DFT results

Task: estimate the mBJ result for Ag₂BaSeSiTe₃ (space group Cmm2, orthorhombic).
Answer: direction-averaged hole mass m_h (harmonic mean) 0.466 m₀

Q: What does r2SCAN+D3(BJ) give for C₈H₁₆N₂O₈S₂ (space group P1̄, triclinic) (at p = 1.5 GPa) (remark: doubtful)?
A: The direction-averaged hole mass m_h (harmonic mean) is 6.303 m₀.

Q: What does DFT-HSE06 give for F₉GaSc₂ (space group P3̄m1, trigonal) (-2.4% uniaxial strain parallel to [0001]) (remark: doubtful)?
A: The direction-averaged hole mass m_h (harmonic mean) is 3.045 m₀.

Task: estimate the r2SCAN+D3(BJ) result for C₂H₈ClNOGe (space group P1̄, triclinic) (at p = 1.5 GPa).
Answer: direction-averaged hole mass m_h (harmonic mean) 2.687 m₀

Q: What does GLLB-SC give for CdHfN₂ (space group I4₁/amd, tetragonal)?
A: The direction-averaged hole mass m_h (harmonic mean) is 0.619 m₀.

Q: What does r2SCAN+D3(BJ) give for C₆H₅AsO₃ (space group P2₁/m, monoclinic) (at p = 1 GPa) (remark: doubtful)?
A: The direction-averaged hole mass m_h (harmonic mean) is 3.000 m₀.

Q: What does DFT-PBEsol give for CdHgTe₄Zn₂ (space group Amm2, orthorhombic) (Cm ordering, 46% unlike pairs)?
A: The direction-averaged hole mass m_h (harmonic mean) is 0.111 m₀ and the relative energy vs. the Pm ordering with 46% heteroatomic pairs is 6.077 meV atom⁻¹.

Task: estimate the DFT-PBEsol result for AuScTe₂ (space group I4̄2d, tetragonal).
Answer: direction-averaged hole mass m_h (harmonic mean) 1.064 m₀

Q: What does r2SCAN+rVV10 give for MgGe3S2Se2 (space group R-3m)?
A: The direction-averaged hole mass m_h (harmonic mean) is 0.160 m₀.

Q: What does DFT-r2SCAN give for AlAsGa₄P₄ (space group Imm2, orthorhombic)?
A: The direction-averaged hole mass m_h (harmonic mean) is 0.255 m₀.

Task: estimate the DFT (LDA) result for MoSe₇TeW₃ (space group P3m1, trigonal).
Answer: direction-averaged hole mass m_h (harmonic mean) 1.313 m₀

Task: estimate the DFT (LDA) result for alpha-Cl₆W.
Answer: direction-averaged hole mass m_h (harmonic mean) 4.300 m₀

Task: estimate the DFT-r2SCAN result for AgCa₂Cl₆Li (space group R3, rhombohedral) ((0001) biaxial strain, ε_∥ = +2%, ε_⊥ = 0) (remark: doubtful).
Answer: direction-averaged hole mass m_h (harmonic mean) 4.017 m₀

Task: estimate the SCAN result for 9R perovskite BaO₃Si.
Answer: direction-averaged hole mass m_h (harmonic mean) 1.909 m₀

Task: estimate the DFT (LDA) result for CdI2-type S₂Si (at p = 2 GPa).
Answer: direction-averaged hole mass m_h (harmonic mean) 0.513 m₀

Task: estimate the rVV10 result for F₄Ge (space group C2/c, monoclinic) (ε_biax = +3% in the (010) plane) (remark: doubtful).
Answer: direction-averaged hole mass m_h (harmonic mean) 9.332 m₀